DFT results

Within rev-vdW-DF2//r²SCAN+rVV10, the reaction Al* + 3 F* + Hacnac(g) → Al vacancy + AlF2(acnac)(g) + HF(g) (acnac = 4-iminopent-2-en-2-olate) at a top Al atom (originally bonded to 5 F) on surface site with coordination number 5 on α-AlF$_{3}$(01$\bar{1}$2) (1.92 nm² surface cell) (remark: r2SCAN+rVV10 missed its lab check on which materials etch) is found to have an overall reaction energy per atom removed of 3.81 eV.

The reaction Al* + 3 F* + 2 Sn(acac)2(g) → Al vacancy + AlF(acac)2(g) + 2 SnF(acac)(g) at a top Al atom (originally bonded to 2 O and 2 F) on F-covered amorphous Al$_{2}$O$_{3}$ (7.2 F atoms/nm²) (1.11 nm² surface cell) was studied in rev-vdW-DF2//r²SCAN+rVV10 (remark: r2SCAN+rVV10 missed its lab check on which materials etch; one patch of a glass that a learned potential made; the surface is metastable, as it has a lower form), where its overall reaction energy per atom removed equals 1.37 eV.

The reaction Zr* + 4 F* + 3 HCOOH(g) → Zr vacancy + ZrF(HCOO)3(g) + 3 HF(g) at a top Zr atom (originally bonded to 6 F) on ZrF$_{4}$ (β polymorph), (100) surface (1.54 nm² surface cell) was studied in rev-vdW-DF2//r²SCAN+rVV10 (remark: r2SCAN+rVV10 missed its lab check on which materials etch), where its overall reaction energy per atom removed equals 3.29 eV.